| Compound | Symmetry | System | Method | Remark | Result |
|---|---|---|---|---|---|
| (10-10) Pt2GaSi2 surface | P63/mmc | - | r2SCAN meta-GGA | on (10−10), with the saddle 0.31 eV below the gas | barrier to splitting gaseous H2S in r2SCAN 0.00 eV |
| Ni7AsP2 | Cc | - | r2SCAN meta-GGA | - | volume 11.4 Å³/atom |
| ZrZnAl2 | P4/mmm | no spin | r2SCAN meta-GGA | - | energy of formation -0.52 eV/atom |
| YCu9Sn2 | P4/mbm | - | r2SCAN meta-GGA | - | bulk modulus 127 GPa |
| Li4Pd3Ga | R-3m | (10-11) surface | r2SCAN meta-GGA | - | surface energy 0.95 J/m2 |
| alpha-zinc pyrovanadate | - | - | the study of doping limits (r²SCAN, against HSE06's band edges) | - | n-type doping limit below the conduction-band bottom -0.04 eV; p-type doping limit above the valence-band top 1.47 eV; lower doping limit -0.04 eV |
| Cu2CdSnSe3S | Cm | - | r²SCAN+rVV10 | - | net moment 0.00 μB/atom |
| Y4Pb2C | I4/mmm | - | r2SCAN meta-GGA | - | shear modulus 45 GPa; Young's modulus 112 GPa |
| BiRu2O6 | P-31m | - | r2SCAN meta-GGA | - | density 7.31 g/cm³; energy above competing phases 30 meV/atom; cohesive energy 4.71 eV/atom |
| (211) Ti2MoIr surface | Fm-3m | - | DFT-LDA | - | work function 4.23 eV |
| CuBSeS | Cc | - | HSE06 hybrid DFT | - | computed band gap 2.37 eV |
| (10-1) HgPdP2O7 surface | C2/c | - | r2SCAN meta-GGA | - | surface energy 0.68 J/m2 |
| SrGa2Br6 | R3 | - | HSE06 hybrid DFT | - | computed least direct gap 4.26 eV; computed band gap with spin-orbit coupling 4.19 eV |
| ScCo2Ga3 | P6/mmm | - | DFT (PBEsol) | - | shear modulus 61 GPa; Young's modulus 161 GPa |
| KLi3Fe(C2O4)3 | R-3c | - | r²SCAN+U | - | volume 12.2 Å³/atom |
| Zn12W11TeO48 | C2 | - | r²SCANh | - | computed band gap with spin-orbit coupling 4.16 eV; density 7.83 g/cm³; energy above competing phases -2 meV/atom |